optB88-vdW//rev-vdW-DF2 gives the reaction Ru(acac)2(CO)2* → Ru(acac)2(CO)* + CO* on Ru(10-15) precovered with 8.9 H per nm² (1.69 nm² cell, acac: acetylacetonate) (remark: the same calculation in rev-vdW-DF2 missed its lab check on clean surfaces' barriers; any barrier to entering the layer is left out) an energy of the transition state relative to the gas-phase reactant of -2.41 eV.
RPBE//rev-vdW-DF2 predicts that the reaction Ir(C2H4)2(acac)* → Ir(C2H4)2* + acac* on Ir(111) precovered with 5.0 C2H5 per nm² (1.61 nm² cell, acac: acetylacetonate) (remark: the barrier may be too high, as the path starts above the reactants' lowest state; DFT didn't follow the whole path) has an energy of the transition state relative to the gas-phase reactant of 5.67 eV.
rev-vdW-DF2 gives the bond-breaking step CH3CH(CH3)OH* → CH3CH(CH2)OH* + hydrogen adatom on molybdenum (110) with a preadsorbed CH2CHCHCH2 density of 1.8 nm⁻² (1.12 nm² surface supercell) (remark: this method missed its lab check on clean surfaces' barriers; the layer has a lower arrangement that the search missed; any barrier to entering the layer is left out) an energy of the transition state relative to the gas-phase reactant of -0.20 eV.